First-principles data

gas-phase dissociation ZrCp(NMe2)2⁻ → Zr(NMe2)2 + Cp⁻ by ωB97M-V//ωB97X-D3(BJ) (remark: not checked against measurements; a ground state's spin is unsure; spin-contaminated; more diffuse functions might bind the anion more; the ion is at best metastable) → ΔE_diss(0 K) 2.71 eV
free-standing (001) slab of polar orthorhombic (Pca21) Hf0.5Zr0.5O2 with 6 cation layers, polar axis c, Hf and Zr in alternate planes, 1×2 cell, with 2 × (OH⁻ added on the positive face and H⁺ added on the negative face), doped with 2 La for Hf and 1 O vacancy per 53 Å² cell, dopants in the middle layers by r2SCAN+rVV10 (remark: not checked against measurements; the doped film is only metastable) → ΔE_sol(La) (hex. La2O3 in, monoclinic HfO2 out) 0.449 eV per La
B/P co-doped amorphous silica (3 B and 2 P per 14 Si, Si28B6P4O75 supercell), reaction Si-O + H2O → Si-OH + H-O of one molecule with one Si-O bond, for cleavage of one 1.62 Å bond selected for a low transition-state energy, where the attacked Si has 4 O neighbors and the departing O has 2 Si neighbors, with an Si–O–Si angle of 144° by PBE0-D3(BJ) on r2SCAN+rVV10 geometries (remark: barely checked against measurements; the glass is a bond-switching model; probably about 0.2 eV too low, to judge by coupled cluster on molecules) → energy of the transition state with respect to the separated reactants (free molecule and glass) 0.51 eV, activation energy relative to the molecule's lowest-energy state next to the bond 0.95 eV
Cl-terminated (-111) surface of monoclinic HfO2 with 9.2 Cl atoms per nm², ligand transfer Cl* + CH3COOH → CH3COO* + HCl, which hands CH3COO to a top Hf atom (originally bonded to 4 O and 3 Cl), lateral cell area of 1.31 nm² by rev-vdW-DF2//r2SCAN+rVV10 (remark: not checked against measurements; a far lower form of the product probably exists; includes the strain of a crowded layer; the product has a lower form) → ΔE (separated reactants → separated products) 0.10 eV, E_des(product) 0.29 eV
W (110), bare, reaction [C3H9O3Si]* + HfCp(NMe2)3 → NMe2* + [C3H9O3Si]Hf(C5H5)(NMe2)2* (HfCp(NMe2)3 = (cyclopentadienyl)tris(dimethylamido)hafnium) at a full inhibitor layer of trimethoxy(phenyl)silane (bound by SiPh(OMe)3 → SiC9H13O3* + ½ H2; 1.3 per nm²), lateral cell area: 1.48 nm² by optB88-vdW//r2SCAN+rVV10 (remark: not checked against measurements) → apparent barrier (transition state vs. separated reactants) 1.20 eV, activation barrier relative to the adsorbed state 2.61 eV
SiH4* dissociation to SiH3* + H* on Si/Mo(110) with 10.7 Si atoms/nm², simulation cell of 1.12 nm² in the surface plane by rev-vdW-DF2 → d_TS(Si-H), breaking bond 1.63 angstrom, absolute value of the transition-state imaginary frequency, frozen slab 209 1/cm, q_Bader(ads) at the TS -0.10 e, ΔE_ZPE‡ for the forward reaction -0.06 eV
Mg-doped polar orthorhombic HfO2 (Pca2₁) with Mg on 3.12% of cation sites and charge-compensating vacancies on 1.56% of O sites, (001) film, +1% biaxial strain, one Hf31MgO63 SQS, lowest-barrier unconstrained switching path found, 32 f.u. by r2SCAN+rVV10 → saddle-point volume per cation site 33.59 Å3, computed band gap E_g (at the transition state) 4.57 eV
zinc blende GaN co-doped with 12.5% Ca and 12.5% Si on the cation sites, zero stress, one Ga36Ca6Si6N48 special quasirandom structure (SQS) by PBEsol (remark: not checked against measurements) → unit-cell dimension a 4.540 angstrom
O vacancy near the interface of SiO2 on Si0.75Ge0.25(001) strained to Si, d = 3.0 Å from interface 2 into a-SiO2, local coordination 2 × Si by HISS (remark: one site in one model; shallow levels aren't counted) → lowest-energy charge state over the entire Si0.75Ge0.25 bandgap 0.00 e
As substituting for Si at the (101) twin boundary in MnP-type NiSi, one solute atom per 1.01 nm² by PBEsol (remark: not checked against measurements) → segregation energy at the most stable site, relative to a substitutional site in bulk NiSi (negative = favorable segregation) -0.24 eV
a-SiO2 with OH:Si = 1:6 (Si36O75H6 cell), one CO2 molecule, passing through one cell's bottleneck ring (10 Si, 10 O), centered 1.91 Å from the nearest glass atom before insertion, nearest contact O···H = 2.18 Å by r2SCAN+rVV10 (remark: the glass is a bond-switching model) → jump distance 1.4 angstrom, maximum net displacement of a glass atom in the jump over the barrier 0.5 angstrom, activation energy for that single hop out of the shallower well (coarser computational settings) 0.10 eV, single-jump E_a from the more stable side (coarser settings) 0.21 eV
Ge(100) 2×1 with both atoms of every dimer bearing one Cl, etch step (*Ge)2GeCl2 + Cl(g) → (*Ge)GeCl3 + *Ge• (Cl• breaking the Ge-Ge back bond; once the site has reacted with 1 Cl2), lateral cell area of 1.28 nm² by r2SCAN+rVV10 (remark: this method missed its lab check on barriers; includes the strain of a crowded layer; semilocal DFT tends to lower or remove radicals' barriers; the path was followed in a higher electronic state) → E_a from the adsorbed state 0.11 eV, E_a,rev 2.05 eV